Simulation summary

Compound  Symmetry  measured  Method  Formation energy [eV/atom]
tetragonal PNCl2  P4_1  P4N4Cl8 (phase not stated): formation enthalpy = -259.2 kcal/mol (relative to white phosphorus)  rev-vdW-DF2  -0.7
orthorhombic niobium ruthenium germanide NbRuGe  Ima2  -  DFT-r2SCAN  -0.5
Cu2Si4O9  C2  -  DFT-r2SCAN  -2.5
orthorhombic vanadium manganese boride VMnB8  P2_12_12  -  DFT-PBE  -0.3